{"compound": "methylated amorphous SiO₂ with 2.8 Si-CH₃/nm² and 1.4 OH/nm² (model of SiOCH)", "system": "reaction Co(CO)3(NO) → Co(CO)2(NO)* + CO at a full inhibitor layer of (dimethylamino)trimethylsilane (bound by SiMe3(NMe2) + H* → SiC3H9* + C2H7N; 0.7 per nm²), in-plane cell area 1.45 nm²", "method": "optB88-vdW//r2SCAN+rVV10", "remark": "not checked against measurements; from a constrained structure, not a true saddle; one patch of a glass that a learned potential made; the slab may have a lower form", "transition-state energy referenced to the reactants at infinite separation [eV]": 0.66, "E_TS − E_IS, with the adsorbed state as initial state (IS) [eV]": 1.39, "transition-state destabilization by the inhibitor (positive if raised), inhibited minus uninhibited surface at their respective best sites [eV]": -0.14}
{"compound": "amorphous HfO₂ surface with an OH density of 6.7 nm⁻²", "system": "reaction HfCl4 → HfCl3* + Cl* at a full inhibitor layer of 1,2,4-triazole (bound by triazole + OH* → C2H2N3* + H2O; 4.2 per nm²), in-plane cell area 1.19 nm², pressure of the gas 10 Pa", "method": "transition-state theory on rev-vdW-DF2//r2SCAN+rVV10", "remark": "not checked against measurements; one patch of a glass that a learned potential made; the product can fall back, so it assumes a further step that takes 1 s; with estimated vibrations", "log10 of net reaction events per site per second at 150 °C, disregarding competing reactions": -17.6, "log10 of net reaction events per site per second at 250 °C, disregarding competing reactions": -16.2, "log10 of net reaction events per site per second at 350 °C, disregarding competing reactions": -15.8}
{"compound": "bare TiN(100) surface", "system": "dicarbonyl(cyclopentadienyl)(ethyl)ruthenium adsorbed on a full inhibitor layer of acetylacetone (enol) (bound by Hacac → C5H7O2* + ½ H2; 3.4 per nm²), in-plane cell area 1.78 nm², pressure of the gas 10 Pa", "method": "transition-state theory on rev-vdW-DF2//r2SCAN+rVV10", "remark": "not checked against measurements; its electronic state is in doubt; with estimated vibrations", "log10 of the equilibrium fractional coverage of the molecular (non-dissociated) precursor state at 250 °C, ignoring its reactions": -10.6}
{"compound": "native oxide of Co metal (wurtzite CoO(0001) model, 5.7 bridging OH groups per nm²)", "system": "reaction Ru(EtCp)2 → C14H17Ru* + H* (by C-H scission, and then H2O leaves to the gas; Ru(EtCp)2 = bis(ethylcyclopentadienyl)ruthenium) at a full inhibitor layer of (dimethylamino)trimethylsilane (bound by SiMe3(NMe2) + H* → SiC3H9* + C2H7N; 2.8 per nm²), in-plane cell area 1.40 nm²", "method": "r2SCAN+rVV10", "remark": "not checked against measurements", "final-state energy with products adsorbed, relative to reactants at infinite separation [eV]": 1.32, "reaction energy to the fully separated products, referenced to the separated reactants [eV]": 2.23}
{"compound": "a-Al₂O₃ with 7.2 F/nm²", "system": "tetrakis(dimethylamido)hafnium adsorbed on a full inhibitor layer of (dimethylamino)trimethylsilane (bound by SiMe3(NMe2) → SiMe3(NMe2)*; 0.9 per nm²), in-plane cell area 1.11 nm²", "method": "rev-vdW-DF2//r2SCAN+rVV10", "remark": "not checked against measurements; crowded by its periodic images; includes a rearrangement of the surface; one patch of a glass that a learned potential made; the slab has a lower form", "adsorption energy of the intact molecule, negative when bound [eV]": -0.84}
{"compound": "W(110) (clean surface)", "system": "(diisopropylamino)silane adsorbed on a full inhibitor layer of butanethiol (bound by BuSH → C4H9S* + ½ H2; 6.1 per nm²), less one molecule per cell,, in-plane cell area 1.48 nm²", "method": "r2SCAN+rVV10", "remark": "not checked against measurements; the reference layer relaxed to a lower form", "adsorption energy of the intact molecule, negative when bound [eV]": -0.49}
{"compound": "a-MoO₃ with 4.1 OH/nm² (Mo native oxide model)", "system": "reaction Ru(tmm)(CO)3 → Ru(tmm)(CO)2* + CO (Ru(tmm)(CO)3 = tricarbonyl(trimethylenemethane)ruthenium) at a full inhibitor layer of butylphosphonic acid (bound by BuPO3H2 + OH* → PC4H10O3* + H2O; 3.4 per nm²), less one molecule per cell,, in-plane cell area 1.46 nm²", "method": "HSE06-D3(BJ)//r2SCAN+rVV10", "remark": "not checked against measurements; one patch of a glass that a learned potential made; the reference layer relaxed to a lower form", "final-state energy with products adsorbed, relative to reactants at infinite separation [eV]": 1.57}
{"compound": "amorphous Si3N4 with 4.3 NH2 and 4.3 NH per nm², carrying the product of N-H* + Ru(dmpd)2 → N-Ru(dmpd)* + Hdmpd", "system": "reaction Ru(dmpd)* + H2 → RuH(dmpd)* + H* (with that H on an atom that held the fragment), 1.16 nm² cell", "method": "r2SCAN+rVV10", "remark": "one patch of a glass that a learned potential made; the precursor's own reaction is doubtful; the slab has a lower form", "atoms-in-molecules (AIM) charge of the reacting N atom at the transition state [e]": -1.64, "atoms-in-molecules (AIM) charge of the reacting Ru atom at the transition state [e]": 0.84}
{"compound": "Ru(0001) (clean surface)", "system": "tetrakis(dimethylamido)hafnium adsorbed on a full inhibitor layer of diethyl disulfide (bound by Et2S2 → 2 C2H5S*; 2.5 per nm²), in-plane cell area 1.57 nm², pressure of the gas 10 Pa", "method": "transition-state theory on optB88-vdW//r2SCAN+rVV10", "remark": "not checked against measurements; with estimated vibrations", "log10 of the equilibrium fractional coverage of the molecular (non-dissociated) precursor state at 250 °C, ignoring its reactions": -7.6}
{"compound": "Cu(111) (clean surface)", "system": "dicarbonyl(cyclopentadienyl)(ethyl)ruthenium adsorbed on a full inhibitor layer of butanethiol (bound by BuSH → C4H9S* + ½ H2; 6.1 per nm²), in-plane cell area 1.48 nm²", "method": "rev-vdW-DF2//r2SCAN+rVV10", "remark": "not checked against measurements", "adsorption energy of the intact molecule, negative when bound [eV]": -0.36}
{"compound": "(0001) face of 4H-SiC with a single hydrogen atom on every outermost silicon", "system": "reaction Si-H* + Ru(PhEt)(Et-chd) → Si-Ru(PhEt)(Et-chd·H)* (Ru(PhEt)(Et-chd) = (1-ethyl-1,4-cyclohexadiene)(ethylbenzene)ruthenium), in-plane cell area 0.98 nm²", "method": "r2SCAN+rVV10", "remark": "not checked against measurements; on the hexagonally stacked one of this polytype's two terraces", "annealed-surface reaction energy, separated reactants to adsorbed products [eV]": 0.58}
{"compound": "bare TiC(100) surface", "system": "tetrakis(dimethylamido)hafnium adsorbed on a full inhibitor layer of butanethiol (bound by BuSH → C4H9S* + H*; 2.5 per nm²), in-plane cell area 1.21 nm²", "method": "r2SCAN+rVV10", "d_min(H_molecule–H_inhibitor) [Å]": 2.04, "Δz of the precursor's Hf from the undisturbed layer's top heavy atom, positive above it [Å]": 1.7, "Bader charge of the adsorbate [e]": 0.00}
{"compound": "Mo(110) (clean surface)", "system": "MoO2Cl2 adsorbed on a full inhibitor layer of (dimethylamino)dimethyl(octyl)silane (bound by SiMe2(nOct)(NMe2) → SiC12H28N* + ½ H2; 2.6 per nm²), less one molecule per cell,, in-plane cell area 1.54 nm²", "method": "transition-state theory on r2SCAN+rVV10", "remark": "not checked against measurements; it binds more strongly between the inhibitors; the adsorbed precursor is ionized, so this holds only at about one per cell; with estimated vibrations", "log10(ν_des / s⁻¹) for desorption of the intact molecule at 400 °C": 16.4}